Calculations on wurtzite GaN [P63mc] (+1.5% biaxial strain in the (11-20) plane) with GGA-PBEsol yield a lowest optical-branch frequency at the BZ center (negative for an imaginary mode) of 135.5 cm⁻¹.